## GdCu2Ge2 in I4/mmm, (100) surface, 4.0 Å film
r2SCAN results
magnetic moment: 1.42 μB/atom

## Mn2Fe4GeGa in Amm2
r2SCAN results
magnetic moment: 1.82 μB/atom

## (110)-oriented C1b RhMnSb surface, film thickness 4.2 Å
WC results
magnetic moment: 1.36 μB/atom

## (010)-oriented Mn2La2CGe2 surface in C2/m, film thickness 6.1 Å
PBEsol results
magnetic moment: 0.45 μB/atom